Calculated properties

crystal & case & functional & remark & result \\
\hline
OH-terminated amorphous HfO$_2$ (6.7 OH nm⁻²) & reaction [CH3S]* + HfCl4 → Cl* + [CH3S]HfCl3 at a full inhibitor layer of methanethiol (bound by MeSH + OH* → CH3S* + H2O; 3.3 per nm²), 1.19 nm² cell, gas at 10 Pa & transition-state theory on HSE06-D3(BJ)//r2SCAN+rVV10 & not checked against measurements; from a constrained structure, not a true saddle; in the adsorbed product the ligand only bridges to the surface; one patch of a glass that a learned potential made; the constraint may raise the top; the products lie above the transition state; with estimated vibrations & log10(r$_{net}$ / s⁻¹) per site at 150 °C, competing reactions neglected -2.6; log10(r$_{net}$ / s⁻¹) per site at 250 °C, competing reactions neglected 1.5; log10(r$_{net}$ / s⁻¹) per site at 350 °C, competing reactions neglected 3.4 \\
methylated amorphous SiO2 (a model of SiOCH), with 2.8 Si-CH3 and 1.4 OH per nm² & reaction [C2H3O2]* + Ru(acac)2(CO)2 → [C2H3O2]Ru(acac)2(CO)* + CO (Ru(acac)2(CO)2 = bis(acetylacetonato)dicarbonylruthenium) at a full inhibitor layer of acetic acid (bound by AcOH + OH* → C2H3O2* + H2O; 0.7 per nm²), 1.45 nm² cell, gas at 10 Pa & transition-state theory on HSE06-D3(BJ)//r2SCAN+rVV10 & not checked against measurements; crowded by its periodic images; one patch of a glass that a learned potential made; the slab may have a lower form; with estimated vibrations & common logarithm of the forward reaction rate coefficient (per second, from the adsorbed state) at 250 °C -15.1 \\
clean TiN (100) facet & reaction Ru(EtCp)(NC4H4) → C11H12NRu* + H* (by C-H scission, on the surface's metal atoms; Ru(EtCp)(NC4H4) = (ethylcyclopentadienyl)(pyrrolyl)ruthenium) at a full inhibitor layer of aniline (bound by aniline → C6H6N* + ½ H2; 4.5 per nm²), less one molecule per cell,, 1.78 nm² cell, gas at 10 Pa & transition-state theory on optB88-vdW//r2SCAN+rVV10 & not checked against measurements; with estimated vibrations & Arrhenius activation energy of the reaction from the adsorbed state at 250 °C 0.89 eV; common logarithm of the forward reaction rate coefficient (per second, from the adsorbed state) at 250 °C 4.5; log10 of the reaction probability at 250 °C -7.2 \\
bare Cu(111) surface & reaction Ru(tmm)(CO)3 → Ru(tmm)(CO)2* + CO* (Ru(tmm)(CO)3 = tricarbonyl(trimethylenemethane)ruthenium) at a full inhibitor layer of butanoic acid (bound by nPrCOOH → C4H7O2* + ½ H2; 6.1 per nm²), less one molecule per cell,, 1.48 nm² cell, gas at 10 Pa & transition-state theory on optB88-vdW//r2SCAN+rVV10 & not checked against measurements; an unconfirmed saddle; the inhibitors move aside, over an unknown barrier; with estimated vibrations & common logarithm of the forward reaction rate coefficient (per second, from the adsorbed state) at 250 °C -11.5 \\
bare W(110) surface & MoF6 adsorbed on a full inhibitor layer of ethanol (bound by EtOH → C2H5O* + ½ H2; 6.7 per nm²), 1.48 nm² cell & rev-vdW-DF2//r2SCAN+rVV10 & not checked against measurements; it binds more strongly between the inhibitors; the adsorbed precursor is ionized, so this holds only at about one per cell & molecular ΔE$_{ads}$ (negative for binding) -1.59 eV \\
amorphous Al$_2$O$_3$ with 7.2 OH per nm², carrying the product of O-H* + MoO$_2$Br$_2$ → O-MoO$_2$Br* + HBr & H2 adsorbed, 1.11 nm² cell & transition-state theory on HSE06-D3(BJ)//r2SCAN+rVV10 & not checked against measurements; one patch of a glass that a learned potential made; the slab has a lower form & Arrhenius activation energy for molecular desorption (250 °C) 0.04 eV; lg(k$_{des}$/s⁻¹), molecular desorption, T = 150 °C 12.7; lg(k$_{des}$/s⁻¹), molecular desorption, T = 250 °C 12.8; lg(k$_{des}$/s⁻¹), molecular desorption, T = 350 °C 12.8; lg(k$_{des}$/s⁻¹), molecular desorption, T = 450 °C 12.9 \\
bare Ru(0001) surface & reaction Ru(tmm)(CO)3 → Ru(tmm)(CO)2* + CO* (Ru(tmm)(CO)3 = tricarbonyl(trimethylenemethane)ruthenium) at a full inhibitor layer of butylsilane (bound by SiH3(nBu) → SiC4H10* + H2; 6.3 per nm²), less one molecule per cell,, 1.57 nm² cell & rev-vdW-DF2//r2SCAN+rVV10 & not checked against measurements; a spectator ligand has slipped on or left its metal; other bonds change too; the inhibitors move aside, over an unknown barrier; the reference layer relaxed to a lower form & final-state energy with products adsorbed, relative to reactants at infinite separation 2.36 eV \\
bare Mo(110) & reaction Mo(cht)(CO)3 → Mo(cht)(CO)2* + CO* (Mo(cht)(CO)3 = tricarbonyl(cycloheptatriene)molybdenum) at a full inhibitor layer of acetic acid (bound by AcOH → C2H3O* + O* + ½ H2; 3.9 per nm²), 1.54 nm² cell, gas at 10 Pa & transition-state theory on optB88-vdW//r2SCAN+rVV10 & not checked against measurements; a spectator ligand has slipped on or left its metal; a structure isn't fully relaxed; from a constrained structure, not a true saddle; the top may be a constrained point on the way into the layer; with estimated vibrations & log k$_b$ (base 10, backward reaction, s⁻¹) at 250 °C 2.7 \\